Relaxed structures from a DFT study of interstitial O at the Sb core of the 90° Shockley partial in GaSb (F-43m)

They can include metastable forms and reference structures, such as a clean host or a free molecule. Learned potentials proposed many of the starting structures, and made any amorphous part.

The defect in the dipole's cell (Ga288OSb288), relaxed in r2SCAN:
577
Lattice="21.2393 -21.3152 0.0118 23.7565 21.3152 -0.032 0 0 17.3492" pbc="T T T"
Sb 22.12 -18.207 0.012
Ga 24.596 -17.31 0.01
Sb 24.489 -14.653 0.007
Sb 16.973 -14.637 0.006
Ga 19.484 -13.75 0.012
Ga 26.955 -13.721 0.001
Sb 11.882 -11.097 0.018
Sb 19.445 -11.087 0.008
Sb 26.92 -11.079 -0.001
Ga 21.955 -10.207 0.006
Sb 29.423 -7.568 -0.004
Sb 21.985 -7.546 0.007
Ga 24.493 -6.656 0.003
Ga 31.913 -6.707 0.017
Ga 9.304 -6.619 0.015
Ga 16.984 -6.646 -0.001
Sb 31.954 -4.053 0.023
Sb 9.213 -3.956 0.018
Sb 24.612 -3.995 0.003
Ga 4.15 -3.102 0.018
Ga 19.655 -3.108 0
Ga 27.122 -3.095 -0.005
Sb 20.009 -0.461 0
Ga 1.232 0.45 0.037
Sb 22.854 3.103 -0.005
Sb 38.328 3.074 -0.009
Sb 15.516 3.232 -0.002
Ga 33.096 3.873 0.017
Ga 25.379 4.01 -0.007
Ga 40.833 4.017 -0.015
Ga 17.994 4.053 0
Sb 33.103 6.581 0.011
Sb 18.066 6.685 0.004
Sb 25.501 6.667 -0.005
Ga 28.024 7.547 -0.003
Ga 35.627 7.521 -0.01
Ga 20.55 7.562 -0.004
Sb 13.124 10.18 -0.017
Sb 20.576 10.208 0.002
Sb 28.064 10.211 -0.005
Ga 15.607 11.043 0.026
Ga 23.062 11.108 -0.008
Ga 30.581 11.1 0.007
Sb 23.025 13.764 -0.008
Sb 30.556 13.769 -0.007
Ga 18.059 14.568 -0.014
Ga 25.517 14.657 -0.012
Sb 25.411 17.314 -0.017
Ga 20.401 18.189 -0.012
Sb 3.773 -0.447 0.1
Ga 8.6 0.428 0.077
Sb 15.585 13.682 0.066
Ga 34.48 -3.363 0.179
Ga 14.946 0.673 0.34
Sb 35.023 -0.872 1.103
Ga 12.658 0.66 1.338
Sb 13.228 -3.86 2.001
Sb 37.746 -0.671 1.999
Sb 11.877 3.152 2.022
Sb 30.626 -11.101 2.144
Ga 13.174 -6.548 2.092
Ga 15.857 -3.046 2.141
Sb 31.109 -0.505 2.139
Sb 23.725 -0.445 2.149
Ga 26.276 0.46 2.088
Ga 42.509 0.473 2.143
Sb 26.64 3.105 2.147
Ga 7.031 4.053 2.12
Ga 14.287 4.144 2.132
Ga 9.417 7.587 2.095
Ga 24.122 18.196 2.148
Sb 18.383 -18.191 2.175
Ga 20.875 -17.294 2.18
Sb 20.753 -14.642 2.175
Sb 28.19 -14.624 2.152
Ga 15.654 -13.801 2.177
Ga 23.246 -13.758 2.172
Sb 15.65 -11.111 2.169
Sb 23.201 -11.102 2.17
Ga 33.126 -10.291 2.16
Ga 10.623 -10.162 2.189
Ga 18.175 -10.21 2.179
Ga 25.69 -10.206 2.171
Sb 33.109 -7.663 2.169
Sb 25.713 -7.555 2.17
Sb 10.635 -7.464 2.178
Sb 18.211 -7.537 2.185
Ga 20.739 -6.66 2.177
Ga 28.206 -6.677 2.164
Sb 5.457 -3.967 2.195
Sb 20.864 -3.996 2.183
Sb 28.298 -4.021 2.165
Ga 38.044 -3.297 2.198
Ga 30.789 -3.156 2.2
Ga 23.39 -3.094 2.166
Ga 7.964 -3.021 2.23
Sb 16.411 -0.432 2.241
Ga 18.901 0.445 2.2
Sb 34.292 2.945 2.246
Sb 4.595 3.1 2.168
Sb 19.147 3.1 2.17
Ga 36.925 3.838 2.168
Ga 21.643 3.999 2.166
Ga 29.214 3.963 2.151
Sb 29.299 6.639 2.155
Sb 36.882 6.555 2.151
Sb 21.763 6.654 2.165
Sb 14.351 6.754 2.167
Ga 31.847 7.5 2.187
Ga 16.846 7.557 2.173
Ga 24.261 7.562 2.163
Sb 16.855 10.19 2.188
Sb 24.305 10.221 2.163
Sb 31.87 10.197 2.17
Ga 19.332 11.083 2.171
Ga 26.809 11.116 2.161
Sb 19.294 13.729 2.172
Sb 26.788 13.779 2.16
Ga 21.766 14.637 2.162
Ga 29.296 14.684 2.164
Sb 21.653 17.29 2.153
Sb 23.772 20.854 2.158
Ga 35.59 -6.841 2.285
Ga 5.086 0.457 2.25
Sb 35.581 -4.201 2.415
Sb 7.676 -0.358 2.414
Ga 33.516 0.42 2.82
Sb 12.669 -0.381 3.869
Ga 12.08 -2.975 4.224
Ga 29.853 0.448 4.243
Ga 10.673 4.104 4.22
Sb 10.656 6.733 4.249
Sb 22.126 -18.204 4.348
Ga 24.603 -17.307 4.35
Sb 16.973 -14.651 4.34
Sb 24.481 -14.658 4.342
Ga 19.484 -13.761 4.342
Ga 26.959 -13.771 4.335
Sb 11.882 -11.109 4.349
Sb 19.448 -11.101 4.34
Sb 26.905 -11.126 4.335
Ga 29.387 -10.258 4.32
Ga 14.393 -10.16 4.326
Ga 21.956 -10.217 4.339
Sb 21.987 -7.558 4.338
Sb 29.377 -7.626 4.332
Sb 14.41 -7.466 4.3
Ga 31.876 -6.856 4.34
Ga 24.489 -6.66 4.336
Sb 31.869 -4.24 4.341
Sb 24.604 -4.004 4.331
Ga 4.115 -3.114 4.349
Ga 19.618 -3.086 4.347
Ga 27.107 -3.11 4.329
Sb 27.368 -0.455 4.304
Sb 41.263 -0.464 4.274
Ga 1.248 0.458 4.329
Ga 38.708 0.453 4.261
Sb 15.435 3.097 4.275
Sb 22.867 3.104 4.33
Sb 38.328 3.092 4.32
Sb 8.206 3.226 4.323
Ga 17.921 3.981 4.332
Ga 25.394 4.006 4.317
Ga 40.847 4.006 4.308
Sb 18.035 6.635 4.339
Sb 25.515 6.67 4.323
Ga 20.523 7.529 4.332
Ga 35.629 7.504 4.327
Ga 13.128 7.595 4.335
Ga 28.039 7.561 4.317
Sb 13.119 10.218 4.341
Sb 20.561 10.181 4.333
Sb 28.089 10.235 4.322
Ga 23.046 11.092 4.332
Ga 30.613 11.144 4.327
Sb 23.012 13.748 4.33
Sb 30.622 13.833 4.323
Ga 25.502 14.643 4.325
Sb 25.387 17.298 4.319
Ga 20.427 18.196 4.329
Ga 16.957 -6.609 4.351
Ga 9.389 -6.498 4.355
Sb 39.244 -4.095 4.39
Sb 17.045 -3.937 4.361
Sb 9.414 -3.788 4.358
Sb 3.757 -0.456 4.35
Sb 19.985 -0.44 4.42
Ga 15.153 0.426 4.39
Ga 22.533 0.454 4.355
Sb 30.438 3.06 4.351
Ga 33.074 3.879 4.415
Sb 33.094 6.581 4.386
Ga 15.621 11.021 4.368
Sb 15.612 13.648 4.415
Ga 18.067 14.578 4.36
Ga 34.277 -3.305 4.576
Ga 8.79 0.66 4.689
Sb 33.746 -0.729 5.213
Ga 11.072 0.649 5.692
Sb 31.077 -0.681 6.294
Ga 42.517 0.458 6.44
Sb 11.819 3.138 6.369
Ga 9.428 7.569 6.439
Sb 18.365 -18.205 6.516
Ga 20.861 -17.308 6.518
Sb 20.741 -14.652 6.516
Sb 28.188 -14.616 6.52
Ga 23.237 -13.77 6.514
Ga 15.706 -13.742 6.507
Sb 15.675 -11.072 6.491
Sb 23.188 -11.115 6.511
Sb 30.63 -11.109 6.486
Ga 33.117 -10.259 6.522
Ga 10.623 -10.169 6.516
Ga 18.197 -10.197 6.506
Ga 25.677 -10.226 6.502
Sb 25.69 -7.577 6.507
Sb 33.109 -7.633 6.533
Sb 10.634 -7.472 6.519
Sb 18.229 -7.535 6.501
Ga 20.753 -6.659 6.505
Ga 28.182 -6.721 6.503
Ga 13.17 -6.554 6.49
Sb 28.234 -4.08 6.508
Sb 5.429 -4 6.506
Sb 20.875 -4.001 6.501
Sb 13.217 -3.862 6.48
Ga 30.719 -3.288 6.492
Ga 37.97 -3.176 6.52
Ga 23.4 -3.102 6.502
Ga 7.924 -3.048 6.505
Sb 23.74 -0.453 6.513
Sb 37.661 -0.512 6.455
Ga 26.241 0.481 6.491
Sb 4.595 3.112 6.509
Sb 19.123 3.089 6.505
Sb 26.612 3.122 6.497
Ga 14.304 4 6.461
Ga 21.634 3.985 6.495
Ga 29.164 4.006 6.485
Ga 37.049 3.992 6.522
Ga 7.042 4.064 6.519
Sb 14.33 6.649 6.482
Sb 21.756 6.646 6.499
Sb 29.279 6.669 6.496
Sb 36.952 6.659 6.496
Ga 16.817 7.518 6.51
Ga 24.258 7.546 6.492
Ga 31.819 7.54 6.521
Sb 16.846 10.159 6.534
Sb 24.301 10.206 6.496
Sb 31.86 10.223 6.503
Ga 19.33 11.048 6.508
Ga 26.805 11.097 6.491
Sb 19.308 13.691 6.512
Sb 26.776 13.759 6.49
Ga 21.769 14.638 6.501
Ga 29.28 14.658 6.484
Sb 21.67 17.296 6.5
Ga 24.138 18.205 6.494
Sb 23.817 20.868 6.475
Ga 35.597 -6.818 6.586
Ga 15.81 -3.007 6.554
Sb 7.335 -0.434 6.611
Ga 18.673 0.449 6.581
Ga 4.855 0.451 6.558
Sb 34.526 3.07 6.612
Sb 35.578 -4.188 6.663
Sb 16.07 -0.348 6.737
Ga 35.248 0.51 6.989
Sb 11.072 -0.412 8.2
Sb 14.445 -7.515 8.637
Ga 11.712 -3.003 8.55
Sb 27.516 -0.455 8.598
Sb 41.387 -0.468 8.633
Ga 38.9 0.43 8.572
Ga 30.085 0.459 8.553
Sb 30.463 3.096 8.627
Ga 10.686 4.083 8.557
Sb 10.648 6.71 8.606
Ga 13.132 7.55 8.647
Sb 22.124 -18.207 8.688
Ga 24.599 -17.31 8.686
Sb 24.49 -14.653 8.682
Sb 16.974 -14.638 8.682
Ga 19.485 -13.75 8.686
Ga 26.956 -13.721 8.676
Sb 11.881 -11.095 8.69
Sb 19.444 -11.088 8.683
Sb 26.92 -11.079 8.674
Ga 14.406 -10.193 8.665
Ga 21.953 -10.208 8.68
Ga 29.412 -10.212 8.654
Sb 29.426 -7.567 8.671
Sb 21.981 -7.548 8.681
Ga 24.488 -6.658 8.678
Ga 31.918 -6.705 8.693
Ga 9.304 -6.617 8.687
Ga 16.983 -6.646 8.674
Sb 31.967 -4.054 8.693
Sb 39.214 -4.104 8.665
Sb 9.213 -3.954 8.691
Sb 17.104 -3.985 8.668
Sb 24.601 -3.998 8.679
Ga 4.154 -3.103 8.694
Ga 19.654 -3.108 8.675
Ga 27.107 -3.099 8.672
Sb 20.006 -0.461 8.676
Ga 1.24 0.45 8.718
Ga 22.517 0.457 8.659
Sb 8.268 3.106 8.658
Sb 22.85 3.103 8.669
Sb 38.352 3.061 8.678
Sb 15.516 3.231 8.673
Ga 33.069 3.914 8.713
Ga 25.373 4.012 8.665
Ga 40.848 4.017 8.665
Ga 17.995 4.051 8.674
Sb 33.093 6.609 8.681
Sb 18.067 6.683 8.679
Sb 25.497 6.669 8.667
Ga 35.627 7.524 8.662
Ga 20.552 7.559 8.672
Ga 28.018 7.551 8.667
Sb 13.126 10.177 8.658
Sb 20.578 10.204 8.68
Sb 28.062 10.214 8.666
Ga 15.611 11.036 8.701
Ga 23.064 11.105 8.667
Ga 30.576 11.108 8.67
Sb 15.589 13.671 8.745
Sb 23.028 13.76 8.669
Sb 30.554 13.775 8.661
Ga 18.058 14.57 8.665
Ga 25.519 14.655 8.664
Sb 25.416 17.312 8.661
Ga 20.409 18.182 8.664
Sb 3.779 -0.448 8.778
Ga 8.6 0.428 8.752
Ga 34.468 -3.263 8.865
Ga 14.948 0.672 9.015
Sb 34.997 -0.685 9.385
Ga 12.659 0.66 10.013
Sb 37.629 -0.652 10.623
Sb 13.229 -3.857 10.675
Sb 11.878 3.151 10.696
Sb 20.754 -14.641 10.85
Sb 28.19 -14.625 10.827
Ga 23.247 -13.756 10.847
Sb 15.651 -11.105 10.843
Sb 23.202 -11.101 10.844
Sb 30.626 -11.103 10.819
Ga 33.126 -10.293 10.834
Ga 25.691 -10.205 10.845
Sb 33.114 -7.667 10.84
Sb 25.713 -7.553 10.844
Ga 28.206 -6.675 10.835
Ga 13.175 -6.545 10.766
Sb 28.297 -4.018 10.836
Ga 38.008 -3.268 10.85
Ga 23.388 -3.094 10.845
Ga 15.858 -3.045 10.816
Sb 31.078 -0.495 10.779
Sb 23.718 -0.444 10.829
Ga 26.263 0.464 10.774
Ga 42.512 0.471 10.821
Sb 4.596 3.099 10.844
Sb 19.148 3.1 10.847
Sb 26.63 3.11 10.821
Ga 36.93 3.857 10.835
Ga 21.644 3.998 10.843
Ga 29.198 3.976 10.824
Ga 7.031 4.052 10.795
Ga 14.287 4.144 10.807
Sb 36.884 6.569 10.825
Sb 21.764 6.653 10.842
Sb 29.291 6.651 10.827
Sb 14.352 6.753 10.843
Ga 31.829 7.538 10.848
Ga 9.417 7.586 10.77
Ga 16.847 7.555 10.849
Ga 24.262 7.561 10.839
Sb 24.306 10.22 10.84
Sb 31.863 10.224 10.835
Ga 19.332 11.083 10.847
Ga 26.811 11.116 10.836
Sb 19.294 13.729 10.848
Sb 26.79 13.778 10.836
Ga 21.767 14.634 10.838
Ga 29.298 14.683 10.839
Sb 21.657 17.287 10.83
Ga 24.125 18.195 10.825
Sb 23.774 20.853 10.837
Sb 18.393 -18.192 10.852
Ga 20.883 -17.293 10.856
Ga 15.658 -13.794 10.851
Ga 10.624 -10.153 10.86
Ga 18.176 -10.208 10.854
Sb 10.636 -7.458 10.85
Sb 18.211 -7.535 10.86
Ga 35.589 -6.824 10.95
Ga 20.739 -6.659 10.852
Sb 5.459 -3.968 10.871
Sb 20.862 -3.996 10.86
Ga 30.789 -3.153 10.859
Ga 7.966 -3.021 10.905
Sb 16.412 -0.43 10.918
Ga 18.903 0.445 10.878
Ga 5.089 0.457 10.928
Sb 34.274 3.015 10.931
Sb 16.857 10.187 10.864
Sb 35.567 -4.194 11.047
Sb 7.678 -0.358 11.091
Ga 33.518 0.45 11.25
Sb 12.669 -0.38 12.545
Ga 12.081 -2.975 12.9
Sb 41.231 -0.465 12.929
Ga 38.659 0.444 12.917
Ga 29.873 0.458 12.912
Ga 10.673 4.104 12.895
Sb 10.656 6.732 12.923
Sb 22.129 -18.204 13.025
Ga 24.605 -17.306 13.026
Sb 24.482 -14.657 13.017
Sb 16.973 -14.649 13.014
Ga 19.485 -13.76 13.016
Ga 26.959 -13.77 13.01
Sb 11.884 -11.094 13.021
Sb 19.449 -11.099 13.015
Sb 26.906 -11.124 13.009
Ga 29.387 -10.256 12.993
Ga 14.397 -10.151 12.999
Ga 21.958 -10.215 13.013
Sb 21.99 -7.556 13.013
Sb 29.378 -7.624 13.003
Sb 14.412 -7.459 12.974
Ga 31.876 -6.854 13.005
Ga 24.492 -6.656 13.01
Ga 16.959 -6.605 13.026
Ga 9.39 -6.497 13.031
Sb 31.875 -4.238 13.001
Sb 39.224 -4.076 13.04
Sb 24.611 -4 13.007
Sb 17.046 -3.933 13.037
Sb 9.415 -3.788 13.034
Ga 4.117 -3.116 13.026
Ga 19.62 -3.085 13.024
Ga 27.115 -3.103 13.003
Sb 3.757 -0.457 13.027
Sb 27.384 -0.448 12.977
Ga 1.248 0.458 13.006
Ga 22.536 0.454 13.038
Sb 15.436 3.098 12.951
Sb 22.868 3.104 13.008
Sb 30.433 3.079 13.015
Sb 38.326 3.095 12.986
Sb 8.206 3.226 12.998
Ga 17.922 3.981 13.009
Ga 25.393 4.007 12.996
Ga 40.847 4.006 12.977
Sb 18.036 6.635 13.016
Sb 33.078 6.649 13.041
Sb 25.516 6.671 13
Ga 20.524 7.528 13.008
Ga 35.631 7.524 12.998
Ga 13.128 7.596 13.01
Ga 28.04 7.564 12.996
Sb 13.118 10.219 13.015
Sb 20.562 10.18 13.009
Sb 28.09 10.236 12.999
Ga 15.62 11.025 13.041
Ga 23.047 11.092 13.009
Ga 30.612 11.147 13.007
Sb 23.013 13.748 13.007
Sb 30.622 13.835 13.001
Ga 18.057 14.592 13.026
Ga 25.503 14.642 13.001
Sb 25.388 17.297 12.996
Ga 20.416 18.2 12.994
Sb 19.988 -0.439 13.1
Ga 15.153 0.427 13.066
Ga 33.035 3.977 13.063
Sb 15.606 13.653 13.081
Ga 34.282 -3.286 13.192
Ga 8.791 0.659 13.365
Sb 33.779 -0.696 13.672
Ga 11.073 0.649 14.368
Sb 31.155 -0.661 14.932
Sb 11.819 3.138 15.044
Ga 30.747 -3.262 15.148
Sb 37.627 -0.514 15.13
Ga 42.494 0.458 15.103
Ga 14.304 4.001 15.136
Ga 9.428 7.57 15.113
Sb 23.802 20.869 15.143
Sb 18.359 -18.203 15.187
Ga 20.858 -17.308 15.192
Sb 20.74 -14.651 15.19
Sb 28.188 -14.615 15.194
Ga 23.237 -13.768 15.188
Ga 15.717 -13.723 15.18
Sb 15.682 -11.057 15.165
Sb 23.19 -11.112 15.186
Sb 30.63 -11.108 15.159
Ga 33.116 -10.256 15.195
Ga 10.625 -10.167 15.194
Ga 18.203 -10.189 15.181
Ga 25.68 -10.221 15.176
Sb 25.697 -7.571 15.18
Sb 33.104 -7.629 15.204
Sb 10.635 -7.471 15.196
Sb 18.234 -7.529 15.176
Ga 20.758 -6.655 15.18
Ga 28.19 -6.709 15.174
Ga 13.17 -6.552 15.166
Sb 28.257 -4.065 15.179
Sb 5.43 -4.002 15.184
Sb 20.881 -3.998 15.176
Sb 13.217 -3.862 15.156
Ga 37.97 -3.171 15.186
Ga 23.407 -3.099 15.178
Ga 7.925 -3.049 15.181
Ga 15.81 -3.006 15.23
Sb 23.757 -0.452 15.192
Ga 4.856 0.451 15.233
Ga 26.266 0.477 15.173
Sb 4.596 3.113 15.184
Sb 19.124 3.089 15.181
Sb 26.619 3.121 15.175
Sb 34.507 3.184 15.175
Ga 21.635 3.986 15.172
Ga 29.169 4.006 15.162
Ga 37.047 4.033 15.171
Ga 7.042 4.065 15.194
Sb 21.757 6.647 15.175
Sb 14.33 6.651 15.157
Sb 29.283 6.67 15.174
Sb 36.964 6.692 15.167
Ga 16.816 7.521 15.185
Ga 24.26 7.546 15.169
Ga 31.821 7.545 15.211
Sb 16.843 10.164 15.208
Sb 24.302 10.206 15.173
Sb 31.861 10.227 15.185
Ga 19.327 11.053 15.178
Ga 26.807 11.096 15.169
Sb 19.303 13.698 15.177
Sb 26.777 13.758 15.167
Ga 21.765 14.643 15.174
Ga 29.282 14.655 15.164
Sb 21.658 17.302 15.169
Ga 24.13 18.207 15.165
Ga 35.592 -6.814 15.252
Sb 35.576 -4.178 15.293
Sb 7.336 -0.434 15.287
Ga 18.672 0.449 15.257
Sb 16.07 -0.347 15.413
Ga 35.228 0.641 15.412
Sb 11.071 -0.413 16.876
Ga 11.712 -3.005 17.226
Ga 30.158 0.452 17.225
Ga 38.877 0.45 17.228
O 34.783 0.584 17.186
Ga 10.686 4.084 17.232
Ga 14.406 -10.193 17.34
Ga 29.411 -10.213 17.328
Sb 14.446 -7.515 17.312
Sb 39.21 -4.108 17.333
Sb 17.105 -3.985 17.343
Sb 27.564 -0.456 17.274
Sb 41.369 -0.46 17.304
Ga 22.521 0.456 17.331
Sb 8.269 3.106 17.332
Sb 30.482 3.092 17.298
Sb 10.647 6.711 17.281
Ga 13.132 7.552 17.322
